First-principles data

Task: estimate the MGGAC result for Ag2ZrCl6 in R-3 (under biaxial strain of -1% in the (0001) plane).
Answer: calculated energy band gap 3.04 eV

Q: What does DFT-HSE06 give for TlGa2AlAs4 in I-42m?
A: The calculated energy band gap is 0.91 eV.